Computed values

At the r2SCAN+rVV10 level, 2,2,6,6-tetramethyl-3,5-heptanedione (enol) adsorbed on a-Si3N4 surface bearing 4.3 NH2 groups and 4.3 NH groups per nm² (2.33 nm² periodic slab model) (remark: not checked against measurements; one patch of a glass that a learned potential made; the slab has a lower form) shows a molecular adsorption energy (negative if bound) of -0.86 eV.

According to LAK on r2SCAN geometries, an O atom (bonded to 1 In and 2 Ga at 1.83 to 2.35 Å) in amorphous InGaZnO4 quenched at 3 K/ps (defect-free quenched configuration #4) (remark: such values missed their lab check; a learned potential made the glass) has a quadrupole coupling C_Q of ¹⁷O of 5.27 MHz.

According to r2SCAN meta-GGA, a molecule of N2 occupying an interstice of the amorphous In2O3 network (0 charge state, N2 molecule, neither N coordinated to a metal cation) (remark: a learned potential made the glass) has a N-N bond length of 1.096 Å, a highest harmonic wavenumber of the defect's atoms, with the host held of 2364 cm-1 and a mean Bader charge of that N of -0.05 e.

According to RPBE//rev-vdW-DF2, the elementary step CHCC* → CH* + C2* on IrAl(110) with mixed Al/Ir termination has an activation barrier from the adsorbed reactant of 0.83 eV.

According to B2GP-PLYP-D3(BJ)//ωB97X-D3(BJ), the gas-phase dissociation SiF(NCO) → Si(NCO) + F (remark: not checked against measurements) has a bond dissociation energy at 0 K of 6.28 eV.

According to ωB97X-D3(BJ), the product complex of the gas-phase silylation Ir(EtCp)(chd) + SiH4 → Ir(SiH3)(chd) + EtCpH (singlet; EtCpH: 1-ethylcyclopentadiene, chd: 1,3-cyclohexadiene) has an entropy at 298 K and 1 bar relative to the separated reactants of -165.2 J/(mol K) and a total Hirshfeld charge on the first reactant's atoms of 0.11 e.

At the r2SCAN meta-GGA level, V_O–N complex near the a-SiO2/a-InGaZnO4 interface, model 2 (1.2 angstroms inside the InGaZnO4 (amorphous) from interface 1) (remark: one site in one model; the defect moves or rebonds away from this site; a nearby site is lower; a lower structure may be missing; not checked against measurements) shows a binding energy (positive if bound) relative to a free N atom (charge +2 before and after) of 2.42 eV, a binding energy (positive if bound) relative to a free N atom (Fermi level at mid-gap of amorphous InGaZnO4) of 3.01 eV and a binding energy (positive if bound) relative to a free N atom (Fermi level at the CBM of amorphous InGaZnO4) of 4.32 eV.

At the DFT-LDA level, AlN:B (8.33 cat%), layered hexagonal structure with the layers fixed flat (wz (0001) in-plane lattice, ε∥ = +1%, 1 SQS, Al44B4N48) (remark: not checked against measurements) shows a lattice constant a of 3.076 Å and a lattice constant c of 4.440 Å.

At the r2SCAN+rVV10 level, the reaction MoO2Cl* + H2 → MoHOCl(OH)* on amorphous MoO3 with 4.1 OH per nm² (a model of molybdenum's native oxide), carrying the product of O-H* + MoO2Cl2 → O-MoO2Cl* + HCl (1.46 nm² periodic slab model) (remark: one patch of a glass that a learned potential made; the precursor's own reaction is doubtful) shows a H-O distance at the transition state (a bond that the reaction forms) of 1.24 Å, a Mo-H distance at the transition state (a bond that the reaction forms) of 1.85 Å, a H-H distance at the transition state (a bond that the reaction breaks) of 1.08 Å and a lower bound on the transition state's imaginary frequency of 1544 cm-1.

At the r2SCAN on HSE06 geometries level, a defect pair of Si-site P and interstitial O in alpha-quartz silica (charge 0, spin 1/2, about C2 symmetry, nucleus: O with 1 P at 1.57 Å, part of the defect and with the most spin) (remark: in a test radical the isotropic part was over 25% off the all-electron value) shows an isotropic ¹⁷O hyperfine coupling a of -84.7 MHz and an axial ¹⁷O hyperfine coupling b (A∥ = a + 2b) of -123 MHz.

According to HISS, V_O + N near the interface of a-Al2O3 on a-InGaZn4O7 (5.2 angstroms inside the Al2O3 (amorphous) from interface 1) (remark: one site in one model; a metastable level in HSE06; the same calculation in HSE06 missed its lab check) has a transition level above valence band of amorphous InGaZn4O7 (+1/0) of 2.64 eV and a transition level above valence band of amorphous InGaZn4O7 (0/-1) of 2.64 eV.

At the ωB97X-D3(BJ) level, gaseous MoO(acac)⁺ (triplet, cation of: (acetylacetonato)oxomolybdenum) shows a shortest Mo-O distance (center to ligand) of 1.634 Å, a longest Mo-O distance (center to ligand) of 1.965 Å, a smallest O-Mo-O angle of 89 degrees and a largest O-Mo-O angle of 130 degrees.

At the B2GP-PLYP-D3(BJ)//ωB97X-D3(BJ) level, the gas-phase dissociation GeCl2(NMe2) → GeCl2 + NMe2 (remark: not checked against measurements) shows a bond dissociation energy at 0 K of 1.31 eV.

At the scalar-relativistic CCSD(T) level, an isolated pair of neutral C and W atoms (lowest electronic state found, head-on collision, by centre-of-mass energy) (remark: not checked against measurements; lacks spin-orbit coupling, which matters here) shows a distance of closest approach (at 1 eV) of 1.332 Å, a distance of closest approach (at 3 eV) of 1.292 Å, a distance of closest approach (at 10 eV) of 1.194 Å, a distance of closest approach (at 30 eV) of 1.044 Å and a distance of closest approach (at 100 eV) of 0.837 Å.

At the rev-vdW-DF2//r2SCAN+rVV10 level, the reaction SiCl2(g) → SiCl2* (addition to dangling bonds; the Si atom bridges the two sites) at two neighbouring top atoms (bare Si and bare Si) on 4H-SiC(0001) that is otherwise covered with H (0.98 nm² simulation cell) (remark: not checked against measurements; its electronic state is in doubt) shows a reaction energy (from the separated reactants to the product) of -2.80 eV.

At the r2SCAN on r2SCAN+rVV10 geometries level, a surface Ti atom (bonded to 5 O, and to Br of the adsorbate; 0.5 Å below the adsorbate-free surface's top heavy atom) beside reacted HBr (split into Br (on Ti) and H (on O)) on pristine anatase TiO2(101) (adsorbed at a surface density of 0.86 × 10¹⁴ per cm²) (remark: other products may be lower) shows a Bader charge of Ti (ground state) of 2.25 e and a Bader charge of Ti (with the core hole, counting its charge) of 2.02 e.

At the B2GP-PLYP-D3(BJ)//ωB97X-D3(BJ) level, the gas-phase EI fragmentation pathway InF(NH2)2 + e⁻ → In(NH2)2 + F⁺ + 2e⁻ (remark: not checked against measurements) shows a thermochemical threshold energy at 0 K of 22.22 eV.

At the r2SCAN meta-GGA level, an O vacancy with added H near the interface of SiO2 on the polar faces of GaN (0.7 Å inside the a-SiO2 layer, measured from interface 1 with the Ga-face (0001) of GaN) (remark: one site in one model; a metastable level in HSE06; the same calculation in HSE06 missed its lab check) shows a transition level above valence band of GaN (+1/0) of 2.13 eV.

According to ωB97M-V//ωB97X-D3(BJ), gaseous MoClBr4 (name: tetrabromochloromolybdenum) (remark: not checked against measurements) has a vertical electron affinity of 3.69 eV, an adiabatic electron affinity of 4.44 eV and an anion vertical detachment energy of 4.52 eV.

At the r2SCAN meta-GGA level, antisite Ga on the As sublattice in CuAu-type In0.5Ga0.5As (In and Ga in alternate (001) planes (the real alloy is mostly random), charge 0, atom: Ga with 2 Ga at 2.40 Å and 2 In at 2.74 to 2.75 Å, part of the defect) shows a Bader charge of Ga (ground state) of -0.05 e.

According to rev-vdW-DF2, SiC on the (111) surface of iridium has a net Bader charge on the adsorbate of 0.07 e, a work function change on adsorption (one adsorbate per 1.03 nm²) of -0.20 eV and a highest harmonic wavenumber of the adsorbate of 680 cm-1.

At the r2SCAN+rVV10 level, a free-standing (-111) slab of monoclinic (P21/c) Hf0.5Zr0.5O2 with 5 cation layers (alternate-plane Hf/Zr ordering, ε_biaxial = -1.5%, bare surfaces) (remark: not checked against measurements) shows a surface energy (mean of both faces, relative to the equally strained crystal) of 1.4 J/m2, an energy relative to the bulk monoclinic (P21/c) phase without strain of 389.7 meV per cation, an energy of the equally strained crystal that it was cut from relative to the bulk monoclinic (P21/c) phase without strain of 21.9 meV per cation and a magnitude of the difference between its faces' vacuum levels of 0.03 eV.

At the rev-vdW-DF2 on r2SCAN+rVV10 geometries level, the reaction La-O + NH3 → La-NH2 + H-O of one molecule with one La-O bond in vitreous LaAlO3 (lowest obtained in a survey of bonds of the same type) (remark: the same calculation in r2SCAN+rVV10 missed its lab check on reaction energies; a learned potential made the glass; the search is unsure in glasses with a metal; the attacked bond doesn't fully break) shows a reaction energy (from the free gas and the empty glass, negative if favourable) of -0.53 eV.

At the harmonic transition-state theory on optB88-vdW//rev-vdW-DF2 level, the reaction Mo(CH2CHCH2)Cp(CO)2* → Mo(CH2CHCH2)Cp(CO)* + CO* on Mo(110) precovered with 1.7 (Cp) per nm² (1.75 nm² cell) (remark: the same calculation in rev-vdW-DF2 missed its lab check on clean surfaces' barriers; may be too fast, as any rise to the separated fragments isn't counted) shows a log10 of the reaction probability per collision from the gas (300 °C, if the layer doesn't block it) of 0.0.